DFT results

fluorinated bixbyite Y2O3(111), with 9.3 F per nm², surface Y atom (bonded to 4 O and 2 F; 0.9 Å below the surface's top heavy atom) by HSE06 ΔSCF on r²SCAN+rVV10 geometries (remark: its lab check passed, but had no case like this; one of several forms of this termination; less sure for a transition metal in a compound) => Y 3d5/2 binding energy shift relative to the substrate peak 1.26 eV